DFT results

## SrTaNO2 [P4mm]
PBEsol results
average volume per atom: 13.3 Å^3/atom